Calculated properties

We ran PET-OMat-S (machine-learned potential) on Al3BN3P (space group P3m1) and found that its average volume per atom is 11.1 Å³ per atom.
We ran r2SCAN on zinc cyanamide (ZnCN2) (space group I-42d) (-0.5% uniaxial strain along [110]) and found that its total energy per atom referenced to zero strain is 0.056 meV atom⁻¹ and its uniaxial normal stress (compression negative) is -0.275 GPa.
We ran MACE-MPA-0 (machine-learned potential) on Cd4K2RbCsAs4 (space group C2/m) (-1.2% uniaxial strain along [001]) (remark: without LO-TO splitting) and found that its highest Γ-point phonon frequency is 195 1/cm.
We ran HISS on TaTiW (space group Imma) (on the lattice of ZrTiW) and found that its calculated VBM–CBM gap is 0.00 eV.
When RuSi2 (space group I4/mcm) is calculated with TM, the calculated VBM–CBM gap is 0.00 eV.
When Cs2CaI4 (space group I4/mmm) is calculated with MS2, the directionally averaged hole effective mass (harmonic mean) is 1.896 m_e.
We ran MACE-MPA-0 (machine-learned potential) on Mo2WMn6Pt3 (space group C2/m) and found that its K0 is 176 GPa.
When PoCl (space group C2/m) (+2.25% biaxial strain in the (001) plane) is calculated with HLE17, the calculated Eg (direct) is 0.730 eV.